DFT results

Within HSE06//r2SCAN+rVV10, the reaction NH2(surface) + 1/2 F2(g) → F(surface) + 1/2 N2(g) + H2(g) on β-Si3N4(10-10) with 4.5 NH2 and 4.5 NH per nm², after replacing 4.5 NH2 per nm² by F (1.32 nm² cell) (remark: not checked against measurements) is found to have a coverage-averaged reaction energy, 0 → this coverage of -2.82 eV.
Within RPBE//r2SCAN+rVV10, the reaction 1/2 Br2(g) → Br(surface) on bare Ir(100) following bromine adsorption, 10.2 × 10¹⁴ cm⁻² Br added (1.18 nm² cell) (remark: r2SCAN+rVV10 missed its lab check) is found to have a coverage-averaged reaction energy, 0 → this coverage of -0.81 eV and an avg. reaction energy, initial coverage 6.8 nm⁻², final coverage as stated of 0.34 eV.